Simulation summary

Calculations on CH3CH(CH3)OH adsorbed on Ru(0001) precovered with 1.3 dmbd per nm² (1.59 nm² cell, dmbd: 2,3-dimethylbutadiene) with r2SCAN+rVV10//rev-vdW-DF2 (remark: the same calculation in rev-vdW-DF2 missed its lab check on clean surfaces; the clean surface's cell may differ in width) yield a coverage-induced change in adsorption energy from the clean surface (positive if weaker) of 0.14 eV.
With optB88-vdW//rev-vdW-DF2, we obtain for chd adsorbed on Mo(110) precovered with 2.9 (CH3)3CN per nm² (1.75 nm² cell, chd: 1,3-cyclohexadiene) (remark: the same calculation in rev-vdW-DF2 missed its lab check on clean surfaces; the clean surface's cell may differ in width) a coverage-induced change in adsorption energy from the clean surface (positive if weaker) of 1.23 eV.
Calculations on the NH2 adsorbate on Rh(211) precovered with acetylacetonate (acac) at an areal density of 1.7 nm⁻² (1.78 nm² cell, acac: acetylacetonate) with optB88-vdW//rev-vdW-DF2 (remark: the same calculation in rev-vdW-DF2 missed its lab check on clean surfaces; the clean surface's cell may differ in width) yield a coverage-induced change in adsorption energy from the clean surface (positive if weaker) of 0.06 eV.